a (111)-oriented SrTiO3/CaHfO3 perovskite superlattice (2 and 2 cation planes in turn, stress-free, space group R3, pseudocubic axes a ≤ b ≤ c) was studied in PBEsol on r²SCAN+rVV10 geometries (remark: not checked against measurements), where its mean Born effective charge of O along a equals -2.83 e, its mean Born effective charge of O along b equals -2.84 e and its mean Born effective charge of O along c equals -2.84 e. Within transition-state theory with Eckart tunneling on PW6B95-D3(BJ)//ωB97X-D3(BJ), the gas-phase reaction CH3CH2OH + SiH(OSiH3)3 → H2 + Si(OSiH3)3(OCH2CH3) (second reactant: a molecular model of a hydride; surface modeled: silica) (remark: not checked against measurements) is found to have a log10 of the rate constant in cm³ molecule⁻¹ s⁻¹ (100 °C, high-pressure limit) of -30.9, a log10 of the rate constant in cm³ molecule⁻¹ s⁻¹ (200 °C, high-pressure limit) of -27.7, a log10 of the rate constant in cm³ molecule⁻¹ s⁻¹ (300 °C, high-pressure limit) of -25.5 and a log10 of the rate constant in cm³ molecule⁻¹ s⁻¹ (400 °C, high-pressure limit) of -24.0. Within RPBE//r²SCAN+rVV10, the reaction InCp → In* + C5H5* (InCp = (cyclopentadienyl)indium) on bare Mo(110) slab (1.12 nm² of surface per supercell) (remark: r2SCAN+rVV10 missed its lab check on barriers; a higher saddle may lie on the way; the adsorbed molecule has a nearly broken bond) is found to have an activation barrier (from the adsorbed state) of 0.07 eV. Within RPBE//r²SCAN+rVV10, the reaction PH3(g) → PH2* + H* (dissociative adsorption; PH2 goes to the Ga atom and H to the Ge atom) at the two atoms of one dimer (bare Ge and bare Ga) on clean Ge(001)-2×1 (2.56 nm² cell) (remark: r2SCAN+rVV10 missed its lab check on barriers; the adsorbed state is at another site) is found to have an activation barrier (from the adsorbed state) of 1.11 eV. atomic O adsorbed on a free monolayer of MoS2, with one top S in 16 missing (coverage 0.72 per nm²) was studied in r²SCAN+rVV10 (remark: not checked against measurements), where its adsorption energy (negative if bound) equals -7.15 eV and its adsorption energy (against half a free O2 molecule) equals -4.32 eV. the oxidation of the Si-Si bond in the SiGe cluster model SiH2(OH)-Si(GeH3)3 by aqueous H2O2 (3 further explicit waters, etchant at 1 mol/L, a second alternative to the lowest path found, multistep oxidation) was studied in ωB97M-V/SMD//B3LYP-D4 (remark: this method missed its lab check), where its Gibbs energy barrier at 25 °C (largest rise from the reactants or any minimum reached first) equals 99.6 kJ/mol. Within DFT (LDA), Hf0.75Zr0.25O2, polar orthorhombic phase (Pca21) (0 GPa, Hf24Zr8O64 quasirandom supercell, single configuration, single domain, 1-axis on the long axis, 3-axis on the polarization vector as defined from cubic fluorite) (remark: not checked against measurements) is found to have a piezoelectric constant d33 of -2.7 pm/V, a piezoelectric constant d31 of -1.2 pm/V, a piezoelectric constant d32 of -2.0 pm/V, a piezoelectric constant d15 of -1.7 pm/V, a piezoelectric constant d24 of 7.7 pm/V and a piezoelectric constant d33,f of a clamped film (along c) of -3.89 pm/V. HfO2:Ba (Pca2₁, 3.12% cation-site substitution, 1.56% of O sites vacant for charge balance) (film orientation (111), biaxial strain -3%, alloy model: one Hf31BaO63 SQS, domain state: single, tensor axes: 1 = long axis, 3 = P direction from the fluorite reference) was studied in DFT (LDA) (remark: not checked against measurements), where its piezoelectric constant d33,f of a clamped film (along its normal) equals -3.51 pm/V. the aqueous oxidation of the Ge-Si bond of GeH(GeH3)2-SiH3 (a cluster model of SiGe) by H2O2 (3 further explicit waters, etchant at 1 mol/L, multistep oxidation) was studied in ωB97M-V/SMD//B3LYP-D4 (remark: this method missed its lab check; the change with temperature is unreliable; ωB97M-V's barriers for Ge and SiGe are far above those from measured etch rates), where its Gibbs energy barrier at 80 °C (largest rise from the reactants or any minimum reached first) equals 143.0 kJ/mol and its log10 of the Eyring rate per bond in s⁻¹ (80 °C, 1 mol/L of etchant) equals -8.3. gaseous [CuBr]2 was studied in PBE0-D3(BJ), where its dipole moment equals 0.02 D, its HOMO energy equals -6.98 eV, its computed HOMO-LUMO gap equals 4.94 eV, its zero-point energy equals 6.1 kJ/mol, its standard entropy at 298 K equals 355 J/(mol K) and its harmonic wavenumber of the strongest infrared band equals 247 cm-1. Within optB88-vdW//rev-vdW-DF2, the reaction C2* → 2 C* on Si-terminated C54-TiSi2(111) (remark: the same calculation in rev-vdW-DF2 missed its lab check) is found to have an activation barrier from the adsorbed reactant of 0.94 eV. Within RPBE//rev-vdW-DF2, the CH3C(C)C(CH)CH3* fragmentation step giving CH3C(C)CCH3* + CH* on an Ru(0001) slab is found to have an activation barrier from the adsorbed reactant of 0.83 eV. Within r²SCAN+rVV10, the reaction GeH2* → GeH* + H* (decomposition of an adsorbed fragment; the group's H moves to a surface Ge atom that is two bonds from its site) bridging the two atoms of one dimer (Ge and Ge) on Ge(001)-(2×1), bare except at the reaction site (slab model with a 2.56 nm² lateral cell) is found to have a H-Ge distance at the transition state (a bond that the reaction forms) of 1.76 Å, a Ge-H distance at the transition state (a bond that the reaction breaks) of 2.01 Å and a lower bound on the transition state's imaginary frequency of 755 cm-1. Within LAK, Mo3NiB3 [Cmcm, #63] (relaxed using the r2SCAN functional, a the shortest axis and c the longest) is found to have a mean Fermi velocity of 4.42 ×10⁵ m/s. one Pt atom on free-standing monolayer 1H-MoTe2 with one Te vacancy in the upper face was studied in rev-vdW-DF2 on r²SCAN+rVV10 geometries (remark: the same calculation in r2SCAN+rVV10 missed its lab check), where its binding energy (at its deepest site, against the free atom, positive if bound) equals 6.19 eV, its energy relative to the free atom (at the transition state for passing through) equals -2.89 eV, its energy relative to an adatom on the pristine sheet (at its deepest site) equals -2.67 eV and its energy relative to an adatom on the pristine sheet (at the transition state for passing through) equals 0.63 eV. Within r²SCAN+rVV10, one K atom on free-standing monolayer 1H-WS2 with a vacancy of one W and all its six S neighbours (where it lands) (remark: this method missed its lab check) is found to have a distance from the sheet's mid-plane of 2.46 Å. Within DFT (LDA), wurtzite AlN alloyed with Li and Ti at 2.08% and 4.17% of the cation sites, respectively (fully relaxed, single Al45Ti2LiN48 SQS) is found to have a longitudinal sound speed along c at open circuit of 10.48 km/s. A suspended (100)-oriented film, 0.73 nm in thickness, of RuSi [Pm-3m, #221] (5 atomic layers, Si-terminated on both sides, T = 300 K, transport along [011]) was studied in DFT-r2SCAN (remark: not checked against measurements; magnetic here, unlike the bulk, perhaps spuriously), where its ballistic conductance per width equals 5.79 G₀/nm, its ballistic conductance per cross-sectional area equals 0.616 ×10¹⁵ S/m², its ratio to the bulk's ballistic conductance per area equals 1.43, its ratio to the bulk's conductivity (at the same constant relaxation time) equals 0.637 and its share of the ballistic conductance in the majority spin channel equals 44 %. The reaction BuSH → SBu* + H* (by S-H scission; BuSH = butanethiol) on a-HfO2 with 6.7 F/nm² (1.19 nm² of surface per supercell) was studied in HSE06-D3(BJ)//r²SCAN+rVV10 (remark: not checked against measurements; one patch of a glass that a learned potential made; the slab has a lower form), where its reaction energy (from the separated reactants to the adsorbed products) equals -0.80 eV. *CH2NH2 → *CHNH2 + *H over Co(0001) was studied in r²SCAN+rVV10//rev-vdW-DF2 (remark: not checked against measurements), where its reaction energy (each species adsorbed separately) equals -0.02 eV. the gas-phase dissociation GeMeF3 → GeF3 + CH3 was studied in B2GP-PLYP-D3(BJ)//ωB97X-D3(BJ) (remark: not checked against measurements), where its bond dissociation energy at 0 K equals 3.66 eV. GaEt3 adsorbed on bare TiN(111), ending in Ti (1.08 intact molecules per nm²) was studied in r²SCAN+rVV10 (remark: the slab's magnetism is unchecked; the slab's magnetism is probably much exaggerated; at best metastable, as a reacted form is lower in r2SCAN+rVV10), where its net Bader charge on the adsorbate equals -1.26 e, its work function change on adsorption equals -0.87 eV and its magnitude of the adsorbate's Hirshfeld spin moment equals 0.61 μB. A suspended (110)-oriented film, 0.75 nm in thickness, of CoSi2 [Fm-3m, #225] (thickness: 4 atomic layers, top-side adsorbate: ordered H at 5 atoms/nm², temperature: 300 K, transport direction: [001]) was studied in PBEsol on rescaled r²SCAN geometries (remark: not checked against measurements), where its ballistic conductance per width (Fermi level shifted by -0.2 eV) equals 4.76 G₀/nm, its ballistic conductance per width (Fermi level shifted by -0.1 eV) equals 5.25 G₀/nm, its ballistic conductance per width (Fermi level shifted by +0.1 eV) equals 4.42 G₀/nm and its ballistic conductance per width (Fermi level shifted by +0.2 eV) equals 3.65 G₀/nm. gaseous WCp(CO) (name: carbonyl(cyclopentadienyl)tungsten) was studied in ωB97M-V//ωB97X-D3(BJ) (remark: not checked against measurements; a ground state's spin is unsure; spin-contaminated; the ion may have a lower form), where its adiabatic electron affinity equals 0.98 eV. Within DFT-HSE06, Li on Zn's site in ZnTe [F-43m] is found to have a distance from the Li atom to its nearest neighbour, Te (charge -1) of 2.61 Å and a displacement of the Li atom from the lattice site (charge -1) of 0.07 Å. the formation of [SiO(C2H2O3)(OH)2]²⁻ from [SiO2(OH)2]²⁻ and C2H4O3 in aqueous solution with release of H2O (ligand, in any protonation state: glycolate) was studied in ωB97M-V/SMD//B3LYP-D4 with 12 explicit outer waters (remark: not checked against measurements, and ωB97M-V/SMD's mean absolute error on binding constants is 1.8 log units), where its log10 of the equilibrium constant at 25 °C equals 7.2 and its standard Gibbs energy of reaction at 25 °C equals -40.9 kJ/mol. Within TASK, an O vacancy with added N near the interface of amorphous Al2O3 on bixbyite In2O3(001) (5.2 Å into the amorphous Al2O3 from interface 1) (remark: one site in one model; a metastable level in HSE06; the same calculation in HSE06 missed its lab check) is found to have a transition level above valence band of bixbyite In2O3 (0/-1) of 1.78 eV. Li2LaTa2O7 [I4/mmm, #139] (at the r2SCAN equilibrium geometry) was studied in DFT-PBEsol, where its mean Fermi velocity equals 5.05 ×10⁵ m/s. Within ωB97X-D3(BJ), gaseous NbF4I is found to have a dipole moment of 1.80 D. a-Ga-Zn-O (Ga:Zn = 5:1) containing an H_i defect (number of atoms: 174, sample index: 4, Fermi level: CBM, reference: ½H2) was studied in HSE06 (relaxed in HSE06) (remark: a learned potential made the glass; not checked against measurements; includes a lasting rearrangement of the glass), where its formation energy at the most stable site (charge -1, as a hydroxyl beside two trapped electrons) equals 0.16 eV. Within HSE06 on r²SCAN geometries, an O atom (neighbours Ga at 1.84 Å (which has 3 O), Zn at 1.92 Å (4 O), Zn at 1.95 Å (4 O); 3.33 Å from the defect) at an O vacancy holding one H (charge 0; as H on metal; the missing O was bonded to 2 Ga and 1 Zn; nearest metals Ga at 1.6 Å, Ga at 2.0 Å, Zn at 2.2 Å, Ga at 3.3 Å and Ga at 3.5 Å) in amorphous Ga-Zn oxide (Ga:Zn = 1:1) (remark: a learned potential made the glass; it may ionize in a larger cell; this form is never the stable one in HSE06) is found to have a net s spin on the atom (in its PAW sphere) of 0.008 electrons and a net p spin on the atom (in its PAW sphere) of 0.047 electrons. Within r²SCAN-D4//PBE0-D3(BJ), the gas-phase reaction BiH2(NEtMe) → BiH + HNEtMe (remark: not checked against measurements; spin-orbit coupling is treated only roughly) is found to have a reaction enthalpy at 298 K of -21.4 kJ/mol.